Simulation summary

Compound	System	Theory	Remark	Migration barrier into a neighboring Zr vacancy [eV]
Rh on Zr's site in amorphous ZrB2	mean over sites	PBEsol on r²SCAN geometries	not checked against measurements; a learned potential made the glass; sites were chosen for an easy hop of the host's atom	1.42